{"formula": "Sb2As2Te3", "sg": "Pm, #6", "xc": "MS0", "remark": "doubtful: it includes the strain energy of another functional's geometry", "enthalpy of mixing ΔH_mix from the R-3m end members Sb4Te3 and As4Te3 [meV atom⁻¹]": 8.248}